With r2SCAN+rVV10, we obtain for the reaction GaMe3 → GaMe2* + Me* (dissociative adsorption) on pristine α-quartz SiO2(0001) reconstructed to close the surface with siloxane bridges (lateral cell size 1.44 nm²) (remark: another bond may react more easily; may be largely strain) a length of the new Ga-O bond in the product of 2.03 Å and a length of the new C-Si bond in the product of 1.85 Å.